Simulation summary

We ran hybrid DFT (HSE06) on interstitial hydrogen near the interface between Si2N2O and Si(001) (4.5 Å into the amorphous Si2N2O from interface 2, bonded to 1 N at charge +1, bonded to 2 Si at charge -1) (remark: one site in one model; shallow levels aren't counted; its depth differs with its charge) and found that its stable charge q for EV ≤ EF ≤ EC of Si is 1 e.

When the reaction O2* → 2 O* on Ru/Si-terminated CsCl-type RuSi(110) precovered with 13.4 O per nm² (0.97 nm² cell) is calculated with harmonic transition-state theory on RPBE//rev-vdW-DF2 (remark: the surface itself rearranges; the layer rearranges into a higher form than its reference, and a lower one may exist; an adsorbed state may be short-lived; it may split as it lands; the layer has a lower arrangement that the search missed; may include a further rebuilding of the surface; the path may rise further; only an estimate, as no saddle converged), the log10(k1/s⁻¹), forward step, T = 200 °C is 12.4, the log10(k1/s⁻¹), forward step, T = 300 °C is 12.5 and the log10(k1/s⁻¹), forward step, T = 400 °C is 12.6.